DFT results

Task: estimate the HSE06 result for Al2InSb3 (space group #36).
Answer: mixing enthalpy with respect to P63mc InSb and P63mc AlSb -0.054 meV atom⁻¹